DFT results

MACE-MPA-0 (machine-learned potential) predicts that Hf4Ti2SiGe3 [Amm2] (uniaxially strained by +2.4% along [100], zero transverse strain) has an energy relative to the unstrained structure of 6.219 meV/atom and a tension-positive uniaxial stress of 4.580 GPa. HSE06+D3 predicts that Al2NP [Pmma] has a calculated min. direct gap of 1.119 eV.